Simulation summary

Cd2MnTe3 (Imm2, #44) by r²SCAN+rVV10 -> density 5.49 g/cm3, E_hull (compound itself excluded from the hull) 10 meV per atom, cohesive energy (E_coh) 2.78 eV per atom
NaGe3P3 (Pmc21, #26) by r2SCAN meta-GGA -> density 3.48 g/cm3, E_hull (compound itself excluded from the hull) -20 meV per atom, cohesive energy (E_coh) 3.49 eV per atom
Co3In2Sn2 (Immm, #71) by r2SCAN meta-GGA -> density 9.07 g/cm3, E_hull (compound itself excluded from the hull) 125 meV per atom, cohesive energy (E_coh) 3.52 eV per atom, electronic density of states at the Fermi level N(E_F) 0.39 per eV per atom
Hf3TiN4 (R-3m, #166) by DFT (PBEsol) -> density 12.17 g/cm3, E_hull (compound itself excluded from the hull) 33 meV per atom, electronic density of states at the Fermi level N(E_F) 0.32 per eV per atom
LiZnP (lithium zinc phosphide) (F-43m, #216) by r2SCAN meta-GGA -> density 3.77 g/cm3, E_hull (compound itself excluded from the hull) 139 meV per atom, cohesive energy (E_coh) 2.66 eV per atom
SrCaH4 (Pnma) by r2SCAN meta-GGA -> density 2.74 g/cm3, E_hull (compound itself excluded from the hull) 16 meV per atom, cohesive energy (E_coh) 2.85 eV per atom
Sc2TeSe (R3m, #160) by r2SCAN meta-GGA -> density 5.42 g/cm3, E_hull (compound itself excluded from the hull) 44 meV per atom, electronic density of states at the Fermi level N(E_F) 0.12 per eV per atom
CeHf3O8 (P-1, #2) by r2SCAN meta-GGA -> density 9.10 g/cm3, E_hull (compound itself excluded from the hull) 62 meV per atom, cohesive energy (E_coh) 7.53 eV per atom
V3Co3Ga2 (Pn-3m, #224) by DFT (PBEsol) -> density 8.27 g/cm3, E_hull (compound itself excluded from the hull) 8 meV per atom, electronic density of states at the Fermi level N(E_F) 0.63 per eV per atom
Nb5As4 (I4/m, #87) by r2SCAN meta-GGA -> density 7.46 g/cm3, E_hull (compound itself excluded from the hull) 30 meV per atom, cohesive energy (E_coh) 5.56 eV per atom, electronic density of states at the Fermi level N(E_F) 0.34 per eV per atom
tetragonal TiRh by r²SCAN+rVV10 -> density 8.57 g/cm3, E_hull (compound itself excluded from the hull) 20 meV per atom, cohesive energy (E_coh) 6.13 eV per atom, electronic density of states at the Fermi level N(E_F) 1.11 per eV per atom; vs experimental value: TiRh (phase not stated): density = 8.31 g/cm³
Mn2Al (I4/mmm) by r2SCAN meta-GGA -> density 5.61 g/cm3, E_hull (compound itself excluded from the hull) 38 meV per atom, cohesive energy (E_coh) 3.54 eV per atom, electronic density of states at the Fermi level N(E_F) 0.77 per eV per atom
Ce8Gd2O19 (P-4m2, #115) by r²SCAN+U -> density 7.17 g/cm3, E_hull (compound itself excluded from the hull) 30 meV per atom
Cu5Cr2O10 (P-1, #2) by r²SCAN+U -> density 4.80 g/cm3, E_hull (compound itself excluded from the hull) 71 meV per atom
RaSn (Cmcm, #63) by r2SCAN meta-GGA -> density 6.65 g/cm3, E_hull (compound itself excluded from the hull) -54 meV per atom, cohesive energy (E_coh) 3.07 eV per atom, electronic density of states at the Fermi level N(E_F) 0.24 per eV per atom
Li5AsSe4Cl2 (Amm2) by r²SCAN+rVV10 -> density 3.31 g/cm3, E_hull (compound itself excluded from the hull) 22 meV per atom, cohesive energy (E_coh) 3.30 eV per atom